DFT-r2SCAN run on Ca2Ir3Pt3B4 in P6/mmm finished: magnetic moment per atom = 0.00 μB per atom
DFT-PBE run on B2O2S in I41 finished: magnetic moment per atom = 0.00 μB per atom
DFT-r2SCAN run on BaCdH4 in I41/a finished: magnetic moment per atom = 0.00 μB per atom
r2SCAN+rVV10 run on K4Ra2SnAs4 in Cc finished: magnetic moment per atom = 0.00 μB per atom